At the DFT-r2SCAN level, trigonal KSnGeH (No. 156) shows a calculated Kane energy parameter of the lowest vertical band-to-band transition of 11.56 eV and a calculated absorption onset relative to the band gap of 0.04 eV.
At the DFT-r2SCAN level, Ca4SnTe5 (I4/m) (gap: HSE06, wavelength: 589, thickness: 500) shows a calculated Kane energy parameter of the lowest vertical band-to-band transition of 6.44 eV.
According to DFT-r2SCAN, α-germanium telluride (No. 160) has a calculated Kane energy parameter of the lowest vertical band-to-band transition of 4.61 eV and a calculated absorption onset relative to the band gap of 0.21 eV.
According to DFT-r2SCAN, tetragonal SnF₂ (stannous fluoride) (No. 136) has a calculated Kane energy parameter of the lowest vertical band-to-band transition of 2.97 eV.
At the r²SCAN+rVV10 level, LiB5C (P212121) shows a calculated Kane energy parameter of the lowest vertical band-to-band transition of 0.00 eV.
According to DFT-r2SCAN, Ba2UO2Br2F4 (I4/mmm) has a calculated Kane energy parameter of the lowest vertical band-to-band transition of 0.00 eV.
At the DFT-r2SCAN level, MgIn2Te4 (I-42m) shows a calculated Kane energy parameter of the lowest vertical band-to-band transition of 4.30 eV and a calculated absorption onset relative to the band gap of 0.29 eV.
According to DFT-r2SCAN, K4TiSiS6 (Cm) (gap: HSE06, wavelength: 589, thickness: 500) has a calculated Kane energy parameter of the lowest vertical band-to-band transition of 0.01 eV.